Calculated properties

ordered WS1.5Se0.5, 2D sheet by HSE06 -> theoretical smallest direct gap 2.390 eV
CuAu-ordered GaAlN2 in P-4m2, -1% biaxial strain in the (001) plane by HSE06@PBE -> theoretical smallest direct gap 4.006 eV
hexagonal AlB3As4 in #187 by PBE+D3(BJ) -> theoretical smallest direct gap 0.470 eV
rhombohedral CsCuF2 in #166 by PBE+D3(BJ) -> theoretical smallest direct gap 0.496 eV